## Ca3Al4Zn2 in P-62m, on the lattice of Ca3Al4Sn2
PBEsol+SOC results
computed bandgap energy: 0.00 eV

## ScGeSe3 in Cmc21, biaxially strained by +1% in the (010) plane, cell otherwise fixed
hybrid DFT (HSE06) results
computed bandgap energy: 0.00 eV

## SrB2PtO6 in R-3
hybrid DFT (HSE06) results
computed bandgap energy: 4.05 eV

## MgCO3 in P321, -2% uniaxial strain parallel to [0001]
B1WC results
computed bandgap energy: 6.67 eV

## Ba4H4At3Cl in I4mm
r2SCAN+SOC results
computed bandgap energy: 2.96 eV

## Sc2In2BN5 in R3m
hybrid DFT (HSE06) results
computed bandgap energy: 2.51 eV

## C in Fd-3m
GW (G0W0 from HSE06) results
computed bandgap energy: 5.90 eV
experimental value: band gap = 5.47 eV (diamond II)

## MgO in P3m1
DFT (LDA) results
computed bandgap energy: 3.24 eV
experimental value: MgO (Fm-3m): band gap = 7.7 eV (direct, optical)

## orthorhombic tridymite (SiO2) in C2221
hybrid DFT (HSE06) results
computed bandgap energy: 7.40 eV
experimental value: SiO2 (phase not stated): band gap = 9.0 eV (indirect)

## HfTiCu in P4/mmm
hybrid DFT (HSE06) results
computed bandgap energy: 0.00 eV

## In4Al2AsPSb4 in C2, external pressure of 3 GPa
MN12-SX results
computed bandgap energy: 0.61 eV

## SrCaBiSbO6 in R3
hybrid DFT (HSE06) results
computed bandgap energy: 3.53 eV

## SbGa3Se4Te2 in Cm
hybrid DFT (HSE06) results
computed bandgap energy: 1.47 eV

## Ba4Te3Se in Pm-3m
rMS-RPBEl results
computed bandgap energy: 2.11 eV

## In2Al3AsBi4 in R3m
HISS results
computed bandgap energy: 0.00 eV

## MoSiGe in P3212, under biaxial strain of +0.75% in the (0001) plane
DFT (PBEsol) results
remark: doubtful: the gap is so narrow that the bands may be crossed or inverted
computed bandgap energy: 0.02 eV

## Sr4SiGeO8 in F222, +0.75% shear, axes [100] and [001]
B3LYP results
computed bandgap energy: 5.54 eV

## Mo3Al in Cmcm
MS2 results
computed bandgap energy: 0.00 eV
experimental value: Mo3Al (A15, Pm-3n): band gap = 0 eV (a metal, no gap)

## BaCaCu in P4/nmm, on the lattice of BaCaZn
hybrid DFT (HSE06) results
computed bandgap energy: 0.00 eV

## TiV2CN2 in P3m1
DFT (r2SCAN) results
computed bandgap energy: 0.00 eV

## A-type Y2O3 in P-3m1, +0.75% uniaxial strain parallel to [1-100]
M06-SX results
computed bandgap energy: 6.11 eV
experimental value: unstrained Y2O3 (cubic, Ia-3): band gap = 5.6 eV

## CuHg2GaTe4 in I-42m
hybrid DFT (HSE06) results
computed bandgap energy: 0.53 eV

## In3AlTe6 in R3
HSE12s+SOC results
computed bandgap energy: 0.00 eV

## MnFeNiGa in F-43m, external pressure of 5 GPa
DFT (PBEsol) results
computed bandgap energy: 0.00 eV